DFT results

zinc-blende gallium(III) phosphide in No. 216, Va_Ga-Te_P, charge -1, spin 1/2, about Cs symmetry, nucleus: Te with 3 Ga at 2.60 to 2.63 Å, part of the defect, 3.59 Å from the atom with the most spin by DD-PBE0 on HSE06 geometries (remark: rough, as it's sensitive to the k-mesh; the isotropic part lacks core polarization) → isotropic ¹²⁵Te hyperfine coupling a -37.3 MHz, anisotropic ¹²⁵Te hyperfine constant b (A∥ = a + 2b) -14.8 MHz
diamond cubic Si in Fd-3m, In on Si's site next to Te on Si's site, charge 0, spin 1/2, about C3v symmetry, nucleus: Te with 3 Si at 2.60 to 2.61 Å and 1 In at 2.85 Å, part of the defect, 2.6 Å from the atom with the most spin by HSE06 (remark: the cell is far too small for this state; the isotropic part lacks core polarization; in a test radical the isotropic part was over 25% off the all-electron value) → isotropic ¹²⁵Te hyperfine coupling a -2342 MHz, anisotropic ¹²⁵Te hyperfine constant b (A∥ = a + 2b) -31.2 MHz
monoclinic hafnia in No. 14, Te_O center, charge -1, spin 1/2, on the O site with 3 Hf at a mean 2.08 Å, about C1 symmetry, nucleus: Te with 4 Hf at 2.58 to 2.91 Å and 4 O at 2.68 to 2.95 Å, part of the defect, 2.58 Å from the atom with the most spin by PBEsol on HSE06 geometries (remark: the isotropic part lacks core polarization; in a test radical the isotropic part was over 25% off the all-electron value) → isotropic ¹²⁵Te hyperfine coupling a 58.9 MHz, anisotropic ¹²⁵Te hyperfine constant b (A∥ = a + 2b) 3.72 MHz